crystal & symmetry & functional & result \\
\hline
Li2Cr5(PO4)4 & P-1 & r²SCAN+U & avg. Bader vol. (Li) 3.6 Å^3; avg. Bader vol. (Cr) 11.9 Å^3; avg. Bader vol. (P) 2.8 Å^3; avg. Bader vol. (O) 15.4 Å^3 \\
BaAuInSn2 & #44 & r2SCAN meta-GGA & avg. Bader charge (Ba) 1.29 e; avg. Bader charge (Au) -1.08 e; avg. Bader charge (In) 0.15 e; avg. Bader charge (Sn) -0.18 e \\